Simulation summary

- orthorhombic ordered Zr0.5Ti0.5B2 (Immm, orthorhombic): PET-OMat-S (machine-learned potential) energy of mixing from TiB2 and ZrB2 in the P6/mmm structure 45.42 meV/atom